First-principles data

InSn (P-3m1), superlattice with a 2 + 2 repeat by HSE06 => cell volume per atom 27 Å³ per atom
BaCaZrPbO6 (C2/m), superlattice with a 2 + 2 repeat by HSE06 => avg. distance from Ba to its 12 NNs 2.980 Å, avg. distance from Ca to its 12 NNs 2.912 Å